| Crystal | System | Theory | Remark | Shortest pseudocubic lattice parameter [Å] | Median of the three pseudocubic lattice parameters [Å] | Largest of the three pseudocubic cell lengths [Å] |
|---|---|---|---|---|---|---|
| Hf0.5Zr0.5O2 in the tetragonal P42/nmc structure with Gd replacing 6.25% of the cations, charge-balanced by vacancies on 1.56% of the O sites | in-plane cell vectors of the polar phase's (001) plane scaled by +1% biaxial strain, own orientation of lowest energy, one special quasi-random Hf15Zr15Gd2O63 cell | GGA-PBEsol | not checked against measurements; the tetragonal cell is distorted, and is tetragonal only on average | 5.077 | 5.103 | 5.312 |
| Ce-substituted Hf0.5Zr0.5O2 (monoclinic, P21/c) with a Ce cation fraction of 6.25% | in-plane cell vectors of the polar phase's (001) plane scaled by +3% biaxial strain, own orientation of lowest energy, one special quasi-random Hf15Zr15Ce2O64 cell | DFT-LDA | not checked against measurements | 5.074 | 5.175 | 5.371 |
| monoclinic (P21/c) HfO2 with Ce on 12.5% of the cation sites | clamped to the polar phase's (001) plane at +2% biaxial strain, in its own lowest orientation, one quasi-random Hf28Ce4O64 cell | DFT-LDA | not checked against measurements | 5.131 | 5.133 | 5.322 |
| Ce-substituted ZrO2 (monoclinic, P21/c) with a Ce cation fraction of 3.12% | zero stress, one Zr31CeO64 special quasirandom structure (SQS) | HSE | not checked against measurements | 5.164 | 5.204 | 5.338 |
| HfO2 in the antipolar Pbca structure with a cation-site Zr doping level of 25% | zero stress, one Hf24Zr8O64 special quasirandom structure (SQS) | r²SCAN | - | 5.016 | 5.071 | 5.239 |
| antipolar orthorhombic (Pbca) HfO2 | clamped to the polar phase's (001) plane at +3% biaxial strain, in its own lowest orientation | r2SCAN+rVV10 | not checked against measurements | 4.874 | 5.169 | 5.388 |
| antipolar orthorhombic (Pbca) ZrO2 with Ce on 12.5% of the cation sites, with the dopants filling adjacent cation planes in turn, normal to the polar phase's a axis | relaxed lattice, Zr28Ce4O64 simulation cell | r2SCAN+rVV10 | - | 5.085 | 5.127 | 5.302 |
| antipolar orthorhombic (Pbca) ZrO2 with Y on 3.12% of the cation sites and Ta on 3.12% of the cation sites | stress-free, one quasi-random Zr30YTaO64 cell | DFT-LDA | not checked against measurements | 4.990 | 5.034 | 5.212 |
| P21/c ZrO2 with 6.25% of the cations replaced by Ba, charge-balanced by O vacancies at 3.12% site concentration | in-plane cell vectors of the polar phase's (111) plane scaled by +2% biaxial strain, own orientation of lowest energy, one special quasi-random Zr30Ba2O62 cell | DFT-LDA | not checked against measurements | 4.946 | 5.126 | 5.318 |
| m-Hf0.5Zr0.5O2 (space group P21/c) with substitutional Al at 6.25% and Ce at 3.12% of cation sites plus charge-compensating vacancies at 1.56% of O sites | zero stress, one Zr15Hf14Al2CeO63 special quasirandom structure (SQS) | GGA-PBEsol | not checked against measurements | 5.114 | 5.170 | 5.273 |
| Ge-substituted Hf0.5Zr0.5O2 with the tetragonal P42/nmc structure and an Ge cation fraction of 6.25% | in-plane cell vectors of the polar phase's (111) plane scaled by -1% biaxial strain, own orientation of lowest energy, one special quasi-random Hf15Zr15Ge2O64 cell | GGA-PBEsol | not checked against measurements; the tetragonal cell is distorted, and is tetragonal only on average | 5.060 | 5.085 | 5.211 |
| Ge-substituted ZrO2 with the tetragonal P42/nmc structure and an Ge cation fraction of 6.25% | in-plane cell vectors of the polar phase's (001) plane scaled by +2% biaxial strain, own orientation of lowest energy, one special quasi-random Zr30Ge2O64 cell | GGA-PBEsol | not checked against measurements; the tetragonal cell is distorted, and is tetragonal only on average | 5.046 | 5.133 | 5.385 |
| co-substituted orthorhombic HfO2 (space group Pbcn, No. 60) with 12.5% Sc occupancy of the cation sites and 6.25% F occupancy of the anion sites | zero stress, one Hf28Sc4O60F4 special quasirandom structure (SQS) | DFT-LDA | not checked against measurements | 4.879 | 5.154 | 5.640 |
| Hf0.5Zr0.5O2 in the tetragonal P42/nmc structure with Er replacing 6.25% of the cations, charge-balanced by vacancies on 1.56% of the O sites | zero stress, one Hf15Zr15Er2O63 special quasirandom structure (SQS) | r²SCAN | not checked against measurements | 5.091 | 5.098 | 5.191 |
| antipolar orthorhombic (Pbca) ZrO2 with Y on 6.25% of the cation sites, Si on 3.12% of the cation sites and compensating vacancies on 1.56% of the O sites | stress-free, one quasi-random Zr29Y2SiO63 cell | r2SCAN+rVV10 | not checked against measurements | 5.055 | 5.106 | 5.254 |
| P21/c HfO2 with 6.25% of the cations replaced by Pb, charge-balanced by O vacancies at 3.12% site concentration | zero stress, one Hf30Pb2O62 special quasirandom structure (SQS) | DFT-LDA | not checked against measurements | 5.053 | 5.137 | 5.251 |
| non-polar orthorhombic (Pbcn) HfO2 with Al on 3.12% of the cation sites and F on 1.56% of the anion sites | stress-free, one quasi-random Hf31AlO63F cell | r2SCAN+rVV10 | not checked against measurements | 4.891 | 5.189 | 5.699 |
| P21/c HfO2 with 6.25% of the cations replaced by Al, charge-balanced by O vacancies at 1.56% site concentration | in-plane cell vectors of the polar phase's (001) plane scaled by -2% biaxial strain, own orientation of lowest energy, one special quasi-random Hf30Al2O63 cell | DFT-LDA | not checked against measurements | 4.859 | 5.063 | 5.280 |
| Y- and Nb-codoped o-ZrO2 (Pca2₁), Y at 6.25% and Nb at 6.25% of the cation sublattice | in-plane cell vectors of the polar phase's (001) plane scaled by 0% biaxial strain, own orientation of lowest energy, one special quasi-random Zr28Y2Nb2O64 cell | r²SCAN | not checked against measurements | 5.080 | 5.107 | 5.293 |
| Si-substituted ZrO2 with the tetragonal P42/nmc structure and an Si cation fraction of 9.38% | zero stress, one Zr29Si3O64 special quasirandom structure (SQS) | r2SCAN+rVV10 | not checked against measurements | 5.043 | 5.049 | 5.240 |
| tantalum- and nitrogen-doped tetragonal HfO2 (space group P42/nmc) with Ta on 3.12% of the cation sites and N on 1.56% of the anion sites | zero stress, one Hf31TaO63N special quasirandom structure (SQS) | DFT-LDA | not checked against measurements | 5.003 | 5.003 | 5.103 |
| ZrO2 in the antipolar Pbca structure with a cation-site Ti doping level of 6.25% | zero stress, one Zr30Ti2O64 special quasirandom structure (SQS) | r²SCAN | not checked against measurements | 5.024 | 5.082 | 5.252 |
| antipolar orthorhombic (Pbca) ZrO2 with Al on 6.25% of the cation sites and compensating vacancies on 1.56% of the O sites | clamped to the polar phase's (001) plane at -1% biaxial strain, in its own lowest orientation, one quasi-random Zr30Al2O63 cell | r²SCAN | not checked against measurements | 5.004 | 5.106 | 5.223 |
| tetragonal (P42/nmc) HfO2 with La on 12.5% of the cation sites and Ta on 12.5% of the cation sites | stress-free, one quasi-random Hf24La4Ta4O64 cell | HSE | not checked against measurements; the tetragonal cell is distorted, and is tetragonal only on average | 5.129 | 5.156 | 5.284 |
| tetragonal (P42/nmc) HfO2 with La on 12.5% of the cation sites and compensating vacancies on 3.12% of the O sites | clamped to the polar phase's (111) plane at 0% biaxial strain, in its own lowest orientation, one quasi-random Hf28La4O62 cell | r²SCAN | not checked against measurements; the tetragonal cell is distorted, and is tetragonal only on average; nearer to cubic than to tetragonal | 5.148 | 5.169 | 5.197 |
| P21/c ZrO2 with 6.25% of the cations replaced by Cd, charge-balanced by O vacancies at 3.12% site concentration | zero stress, one Zr30Cd2O62 special quasirandom structure (SQS) | HSE | not checked against measurements | 5.166 | 5.187 | 5.337 |
| tetragonal (P42/nmc) Hf0.25Zr0.75O2 with Sc on 6.25% of the cation sites and compensating vacancies on 1.56% of the O sites | stress-free, one quasi-random Zr23Hf7Sc2O63 cell | DFT-LDA | not checked against measurements | 5.021 | 5.021 | 5.086 |
| monoclinic HfO2 (P21/c) alloyed with In and Ta at 12.5% and 12.5% of the metal sites, respectively | zero stress, one Hf24In4Ta4O64 special quasirandom structure (SQS) | GGA-PBEsol | not checked against measurements | 5.095 | 5.170 | 5.272 |
| P21/c Hf0.5Zr0.5O2 with 12.5% of the cations replaced by La, charge-balanced by O vacancies at 3.12% site concentration | in-plane cell vectors of the polar phase's (001) plane scaled by 0% biaxial strain, own orientation of lowest energy, one special quasi-random Hf14Zr14La4O62 cell | r²SCAN | not checked against measurements | 5.125 | 5.308 | 5.366 |
| gadolinium-doped ZrO2 in the polar Pca2_1 phase, Gd on 6.25% of cation sites with compensating V_O on 1.56% of O sites | in-plane cell vectors of the polar phase's (111) plane scaled by +2% biaxial strain, own orientation of lowest energy, one special quasi-random Zr30Gd2O63 cell | r²SCAN | not checked against measurements | 5.140 | 5.174 | 5.334 |
| tetragonal (P42/nmc) Hf0.5Zr0.5O2 with Al on 9.38% of the cation sites and P on 9.38% of the cation sites | stress-free, one quasi-random Hf13Zr13Al3P3O64 cell | r²SCAN | not checked against measurements; the tetragonal cell is distorted, and is tetragonal only on average | 4.976 | 5.105 | 5.188 |
| monoclinic (P21/c) Hf0.5Zr0.5O2 with Lu on 6.25% of the cation sites and compensating vacancies on 1.56% of the O sites | clamped to the polar phase's (111) plane at 0% biaxial strain, in its own lowest orientation, one quasi-random Hf15Zr15Lu2O63 cell | GGA-PBEsol | not checked against measurements; the monoclinic phase is strongly distorted | 5.082 | 5.187 | 5.384 |